Computed values

We ran TM on orthorhombic BaNi₂Si (Pmmn) (remark: doubtful: it includes the strain energy of another functional's geometry) and found that its formation enthalpy is -0.44 eV per atom.